First-principles data

CsNaS [P4/nmm]
functional: DFT-r2SCAN
calculated density: 3.44 g/cm^3
energy relative to competing phases: -41 meV per atom
cohesive energy (E_coh): 2.86 eV per atom

GdICl2 [P21/m]
functional: DFT-r2SCAN
modulus of rigidity: 12 GPa
E-modulus: 29 GPa

Nd2Hg7 [P-3m1]
functional: DFT-r2SCAN
calculated density: 12.75 g/cm^3
energy relative to competing phases: 43 meV per atom
D(EF): 0.29 per eV per atom

TiV2C2 [Immm], phosphorus interstitial (P_{i})
functional: DFT-r2SCAN
P–host binding energy for a single guest atom: 0.06 eV
partial atomic volume of a single added P atom: 10.5 Å3
change in total magnetic moment of the cell on adding one P atom: 0.00 Bohr magnetons